Computed values

compound & symmetry & case & functional & result \\
\hline
silver gallate & Pna21 & - & DFT-r2SCAN & specific heat at constant volume at 298 K 0.384 J/(g K) \\
SnInSe & P-3m1 & T/K = 300 & r²SCAN+rVV10 & cubic anharmonicity of the forces at classical thermal amplitudes as a percentage of the harmonic term 20; percentage share of four-phonon interactions in the scattering of heat-conducting phonons 18; wave-like tunneling share of κ_L in percent 1 \\
NiGeO3 & R-3 & T/K = 300 & r²SCAN+U & lattice thermal conductivity 18 W/m·K; monoisotopic lattice thermal conductivity 19 W/m·K; lattice thermal conductivity κ_L for 100 nm grains 9.8 W/m·K; thermal diffusivity of the lattice 5.8 mm²/s; volumetric heat capacity at constant volume 3.12 MJ/(m³ K); heat-capacity-weighted anharmonic phonon linewidth as a percentage of frequency 1.2 \\
VAg3Se2S2 & Cmm2 & - & r²SCAN+rVV10 and r²SCAN & C11 33.9 GPa; C12 26.5 GPa; C13 12.6 GPa; C22 41.1 GPa; C23 15.1 GPa; C33 48.7 GPa \\